First-principles data

* Cu7Ni (Fm-3m), dilute Mn solute: r2SCAN (remark: it replaces Cu) heat of solution ΔH_sol at the solubility limit 0.61 eV, volume difference relative to the pure host 3.0 Å³ per solute atom, solute magnetic moment 3.8 Bohr magnetons
* Ba2PtO3 (Immm), (101) surface, ending in Ba over O: r2SCAN (remark: The ionisation energy lies outside the usual range, so it may be wrong) outward relaxation of surface Ba atoms relative to the slab center -0.15 Å